First-principles data

[PBEsol] YBi2S4Cl [C2/m]: calculated band gap = 1.54 eV
[AM05] intermetallic Nb2Os3Co [R-3m]: calculated band gap = 0.00 eV
[DD-r2SCANH] Sc2BiSbO8 [Cmmm]: calculated band gap = 2.51 eV
[HSE06+D3(BJ)] C5H8F4N2O [C2/c], -0.75% biaxial strain in the (001) plane: calculated band gap = 6.44 eV
[B1WC] SO2 [Aea2], +2% uniaxial strain along [010], other dimensions held: calculated band gap = 4.46 eV
[PBEsol] titanium chromium niobium oxide TiCr2NbO8 [C222], at 1.5 GPa: calculated band gap = 0.00 eV
[HSE06+D3] C6F4I2 [P21/c], at 1 GPa: calculated band gap = 4.02 eV
[DD-r2SCANH] sodium scandium tungsten oxide NaScW2O8 [P-3m1], on the lattice of NaAlW2O8: calculated band gap = 7.15 eV